Computed values

## Ti8C4O3 in C2/m, monoclinic, Ge_C (site 3 of 3), sublattice concentration 1/8
HSE06 results
substitution energy: 4.4 eV

## beta-PbLi, In_Pb, sublattice concentration 1/16
PET-OMAD-S (machine-learned potential) results
substitution energy: 0.0 eV

## WB in C2/c, monoclinic, Pt_W, sublattice concentration 1/14
HSE06 results
substitution energy: 1.8 eV

## Cs3HSe2O8 phase III, Rb_Cs (9-fold site), sublattice concentration 1/6
PET-OMAD-S+D3(BJ) (machine-learned potential) results
substitution energy: 0.2 eV